Computed values

Formula  System  Theory  out-of-plane translational kinetic energy of the Si(CH3) group at time 120.76 fs [eV]  out-of-plane translational kinetic energy of the Si(CH3) group at time 152.26 fs [eV]
Si(111), with one CH3 on each top Si atom  recoil ejection of Si(CH3) from the surface, 8.971 eV center-of-mass recoil of Si(CH3) along the outward normal, with its Si atom 2.30 Å below the highest atom and 3 Si-Si bonds to the substrate, cell area 1.15 nm², T = 0 K, one trajectory  r²SCAN molecular dynamics  0.60  0.58